First-principles data

1. polar orthorhombic (Pca21) Hf₀.₇₅Zr₀.₂₅O₂ with Ba on 3.12% of the cation sites and compensating vacancies on 1.56% of the O sites, σ = 0, Hf₂₃Zr₈BaO₆₃ SQS (one configuration), homogeneous P reversal through P4_2/nmc: r²SCAN+rVV10 (remark: not checked against measurements) activation barrier for ferroelectric switching 76.8 meV per formula unit, energy difference between the reversed and initial states at fixed dopant positions 52.5 meV per formula unit, spontaneous polarization Ps (half the switched charge along c) 48.6 μC/cm²
2. hydroxylated (0001) surface of hexagonal La₂O₃ with 10.0 OH groups per nm², N atom (in C12H29N3Ta; bonded to 2 C and Ta; one of 2 alike) of the adsorbed product of the step O-H* + Ta(NtBu)(NEt2)3 → O-Ta(NtBu)(NEt2)2* + HNEt2, areal coverage of 0.83 per square nanometer: r²SCAN on r²SCAN+rVV10 geometries (remark: one of several forms of this termination; the surface is metastable, as it has a lower form; the product may have lower forms) Bader atomic charge q(N) in the electronic ground state -1.25 e, range (max − min) of N 1s shifts over like atoms in the initial-state approximation 0.05 eV
3. gas-phase protolysis YCp3 + HI → YCp2I + CpH: transition-state theory with Eckart tunneling on r²SCAN-D4//ωB97X-D3(BJ) (remark: the same calculation in ωB97M-V missed its lab check on rates) log10 of the high-pressure-limit rate constant (cm³ molecule⁻¹ s⁻¹) at 100 °C -11.4, log10 of the high-pressure-limit rate constant (cm³ molecule⁻¹ s⁻¹) at 200 °C -11.8, log10 of the high-pressure-limit rate constant (cm³ molecule⁻¹ s⁻¹) at 300 °C -12.0, log10 of the high-pressure-limit rate constant (cm³ molecule⁻¹ s⁻¹) at 400 °C -12.1
4. a single W adatom on Mo(110) with Ir in a quarter of its top layer: PBEsol (remark: the same calculation in r2SCAN+rVV10 missed its lab check on metal adatoms; the added element's arrangement is assumed) adatom adsorption energy E_ads (gas-phase atom as zero, negative if bound) -7.721 eV
5. pristine Ni(111) surface, etch step Cl2(g) → 2 Cl (each on 3 Ni) (Cl2 breaking its Cl-Cl bond), 0.83 nm² supercell: r²SCAN+rVV10 zero-point energy correction to the reaction energy, from separated reactants to product 0.03 eV
6. tetragonal (P42/nmc) Hf0.5Zr0.5O2 with La on 6.25% of the cation sites and H on 3.12% of the anion sites, stress-free, one quasi-random Hf15Zr15La2O62H2 cell: HSE06 on r²SCAN+rVV10 geometries (remark: the same calculation in r2SCAN+rVV10 missed its lab check) energy relative to the polar o-phase (Pca2_1) 45.2 meV per formula unit
7. amorphous oxide with a metal composition of In:Ga:Zn = 1:3:6, Ga atom (bonded to 3 O and 1 H; to 4 O without the defect; 1.68 Å from the defect) at an O vacancy holding two H (charge 0; as two H on metals; the missing O was bonded to 2 Ga and 1 Zn; nearest metals Ga at 1.8 Å, Ga at 1.9 Å, Zn at 2.5 Å, Ga at 2.6 Å and Zn at 3.2 Å): r²SCAN (remark: such values missed their lab check; a learned potential made the glass) C_Q (e²qQ/h) of ⁷¹Ga 19.8 MHz, ηQ 0.28
8. fluorinated bixbyite Y2O3(111), with 3.1 F per nm², reaction Y(OCH3)2* + F* + Si(CH3)3(OCH3)(g) → Y(OCH3)3* + SiF(CH3)3(g) at a top Y atom (originally bonded to 3 O and 3 F), 1.94 nm² cell: ωB97M-V//r²SCAN+rVV10 (remark: not checked against measurements) ΔE_uptake of the ligand 0.01 eV
9. gas-phase oxidative addition Pt(CH3)2(cod) + SiH2Cl2 → Pt(SiH2Cl)(CH3)2(cod)Cl, cod: 1,5-cyclooctadiene: transition-state theory with Eckart tunneling on ωB97M-V//ωB97X-D3(BJ) (remark: this method missed its lab check on rates; part of the path wasn't followed, so the barrier may be higher; may be far slower at low pressure) decadic logarithm of the fraction of reactive collisions in the infinite-pressure limit at 100 °C -18.4, decadic logarithm of the fraction of reactive collisions in the infinite-pressure limit at 200 °C -15.7, decadic logarithm of the fraction of reactive collisions in the infinite-pressure limit at 300 °C -14.0, decadic logarithm of the fraction of reactive collisions in the infinite-pressure limit at 400 °C -12.8
10. H/D0_23-ZrAl₃(110) (Al-terminated), with H as atoms, supercell area of 1.47 nm²: rev-vdW-DF2 (remark: not checked against measurements; the surface itself rearranges) E_form per adsorbate (mean, 23.8 nm⁻², H₂(g) reference) -0.02 eV
11. intermediate in the aqueous cleavage of the Si-O bond of Si(OH)3-OGe(OH)3 (a cluster model of SiGe's oxide) by water (helped by NH3), 3 further explicit waters, etchant at 1 mol/L, associative path; at this point: adduct: B3LYP-D4/C-PCM Si–O distance to the leaving group 1.798 angstrom
12. hydroxylated anatase TiO₂(001) surface (4.7 terminal OH/nm²), C atom (bonded to 3 H and C; one of 3 alike) of intact adsorbed NEt3, areal coverage of 0.78 per square nanometer: r²SCAN ΔSCF on r²SCAN+rVV10 geometries (remark: the real surface's full reconstruction is left out; at best metastable, as a reacted form is lower) EB(C 1s) (adsorbate-free surface E_vac = 0, calibrated to one experimental line) 290.05 eV